First-principles data

crystal, space group, system, method, remark, result
Ga2Al2NP3, P1, "neutral Ga monovacancy (V_Ga) (next to 1 N), 32-atom simulation cell", r2SCAN, -, largest shift of a host atom 0.742 Å
rhombohedral BaBiO3, R-3, -, HSE06, -, calculated band gap 1.01 eV
FeSeO4 (ferrous selenate), Pmn21, -, SevenNet-l3i5 (machine-learned potential), not the ground state, bulk modulus 67 GPa
Ba2PdAg3Sb4, P-4m2, -, r2SCAN, doubtful, density of states within about 0.4 eV of the Fermi level 0.382 states/eV per atom
ZrPdIn5, P4/mmm, "Pt dopant on a Pd site (Pt_Pd), substitution level 1/4", PBEsol, -, density of states within about 0.4 eV of the Fermi level 0.474 states/eV per atom
PoGa2Se4(100), I4/m, 7.5 Å thick, PBEsol, -, calculated band gap 1.27 eV
MoOBr4, I4, "neutral native Br interstitial (Br_i), 30-atom simulation cell", rVV10, "doubtful: the moment doesn't fit the electron count, so bands are partly filled on this k-mesh", net spin moment of the cell 0.778 μB; largest spin moment on one atom 0.189 μB
CuSO4 (cupric sulfate), P21/m, "two-dimensional crystal, 2 monolayers", r2SCAN+D3(BJ), not the ground state, ionization potential 7.72 eV
Sr2ScO3F, P4/nmm, -, PBEsol, -, energy of formation -3.35 eV per atom
Sr2Zn3Al5, P-4m2, "neutral Al monovacancy (V_Al) (site 3 of 4), 30-atom simulation cell", r2SCAN, doubtful, density of states within about 0.4 eV of the Fermi level 0.355 states/eV per atom
Au5In6Sb4, P1, -, PBEsol, -, lattice constant a 4.660 Å; lattice constant b 8.079 Å; lattice constant c 10.53 Å
Ti4Ru2Fe4Ir2Zn3Ga, Fmm2, -, MACE-MPA-0 (machine-learned potential), -, energy of formation -0.38 eV per atom
Ag4Cu, Cmcm, -, MACE-MPA-0 (machine-learned potential), -, volume 16.9 Å³ per atom
Sr2SnS3, C2/c, "(001) surface, 11.9 Å film", HISS, -, electron affinity 1.31 eV
Mg3Pt12Ag, P4/mmm, -, OFR2, -, density of states within about 0.4 eV of the Fermi level 0.779 states/eV per atom
YPdZnGe2, I-4m2, "neutral antisite Ge on the Pd sublattice (Ge_Pd), 25-atom simulation cell, with respect to the elemental phases", SevenNet-0 (machine-learned potential), -, defect formation energy 1.93 eV
TiRh2Co, C2/m, -, PET-OMat-S (machine-learned potential), -, shear modulus (Hill average) 107.2 GPa; Young's modulus (Hill average) 270.8 GPa; elastic constant C11 276.9 GPa; elastic constant C12 124.2 GPa; elastic constant C13 159.4 GPa; elastic constant C33 282.4 GPa
CuPtNi2Al4, C2/m, -, r2SCAN, "doubtful: the k-mesh, or the interpolation on it, may be too coarse", lattice constant a 7.207 Å; lattice constant b 4.153 Å; lattice constant c 7.217 Å
MgScZn3(001), Cmcm, 8.7 Å thick, r2SCAN+rVV10, -, work function 4.34 eV
RbKAuSb, Amm2, -, DD-RSH-CAM, -, calculated widest gap near the Fermi level 1.885 eV; calculated gap between filled and empty levels 1.885 eV
K3TiTa2O9, P-3m1, "neutral Ta monovacancy (V_Ta), 30-atom simulation cell, with respect to the elemental phases", r2SCAN, "doubtful: the cell, or its vacuum, may be too small for this result", defect formation energy 19.10 eV
SrNb6Sn6, P6/mmm, "neutral antisite Sr on the Sn sublattice (Sr_Sn) (site 3 of 3), 26-atom simulation cell, with respect to the elemental phases", rSCAN, doubtful: it includes the strain energy of another functional's geometry, defect formation energy 1.11 eV
V3GaN, Cmcm, "neutral Ga monovacancy (v_Ga), 30-atom simulation cell, with respect to the elemental phases", r2SCAN, -, defect formation energy 2.69 eV
Ti4SiC2S(11-20), P-6m2, 7.7 Å thick, r2SCAN+D3(BJ)-ATM, -, calculated band gap 0.00 eV